Computed values

Calculations on PbTi2SnO6 (space group R3m) with r2SCAN meta-GGA yield an electronic permittivity by r2SCAN of 6.70.
With phonons at Γ and the response to a field (r2SCAN), we obtain for Cu2HfSe3 (space group C2/m) (temperature: 900, bands: hse06, carriers: holes, doping: 19) a static permittivity, as AMSET was given it of 14.6 and a polar phonon's effective energy of 22 meV.
With r2SCAN meta-GGA, we obtain for Nb2SnTa (space group Ama2) a resistivity at 300 K of 165.3 μΩ cm.
Calculations on FMo2(01-14) (space group P-3m1) with r2SCAN meta-GGA yield a surface energy of 0.20 J/m2.
Calculations on MgCd2P2 (space group P-3m1) with r2SCAN+rVV10 yield a shear modulus of 26 GPa and a Young's modulus of 69 GPa.
Calculations on the (210) surface of (SF3)(BF4) (space group P23) with r2SCAN+rVV10 yield a surface energy of 0.07 J/m2.
With G0W0@r2SCAN, we obtain for AuY (space group Cmcm) a lifetime of electrons at 2 eV by G0W0 of 3.9 fs, an inelastic mean free path of electrons at 2 eV by G0W0 of 1.6 nm, an inelastic mean free path of electrons at 5 eV by G0W0 of 0.4 nm, a lifetime of holes at 2 eV by G0W0 of 2.2 fs and an inelastic mean free path of holes at 2 eV by G0W0 of 1.5 nm.
With HSE06 hybrid DFT, we obtain for Cd2Ge3TeS5 (space group Cc) a computed band gap of 2.26 eV.